Calculated properties

As vacancy near the interface of Al2O3 on As-terminated GaAs(001), 3.6 Å into the GaAs from interface 1, the upper As-terminated (001) face of GaAs against Al2O3, at a site bonded to 4 Ga | HSE06 (remark: one site in one model; one charge is only metastable; the defect moves or rebonds away from this site; not converged with the cell's size; this method missed its lab check) | -1/-2 CTL relative to the GaAs VBM 1.26 eV | E_CBM(GaAs) − ε(-1/-2) -0.01 eV | ε(-1/-2) − E_VBM, a-Al2O3 5.22 eV | thermodynamic transition level (-1/-2), energy below the conduction band minimum of amorphous Al2O3 0.22 eV